Computed values

- Mn3FeN4 (I-42m): DFT (r2SCAN) ħω_p (intraband, unscreened) 1.69 eV, lowest bare plasma energy over all polarisations 1.36 eV, lowest plasmon energy ħω_pl 9.83 eV, solar absorptance of an opaque sample 50 %, daylight transmission at 10 nm thickness 26 %, hyperbolic bandwidth 0.00 eV
- SrPoO3·H2O (No. 14): r2SCAN+rVV10 computed E_g^dir 4.15 eV, computed E_g^SOC 3.75 eV
- MnV(PO4)2F2 (P-1): r2SCAN+U energy separation to the next valence band of the same spin 0.15 eV
- ILa2O8Tl (No. 12): DFT (r2SCAN) r2SCAN band gap before spin-orbit correction 2.02 eV
- Y4ZnGa3 (Imm2): DFT (r2SCAN) plasma frequency 2.75 eV, rms band velocity at the Fermi level 3.44 ×10⁵ m/s, product of resistivity and mean free path 23.8 ×10⁻¹⁶ Ω m², minimum plasma frequency 1.46 eV, largest principal plasma frequency 3.87 eV, ρλ product along the best axis 12.7 ×10⁻¹⁶ Ω m²
- CdSe (No. 176): r2SCAN+rVV10 closest Cd–Se contact distance 2.59 Å
- Ca2O6TaTi (No. 11): r2SCAN+U elastic tensor component C44 97.6 GPa, elastic tensor component C55 98.2 GPa, elastic tensor component C66 78.4 GPa, elastic tensor component C15 4.5 GPa, elastic tensor component C25 -3.9 GPa, elastic tensor component C35 -2.2 GPa
- La4O7Pd (No. 12): DFT (r2SCAN) average electron effective mass 0.52 m₀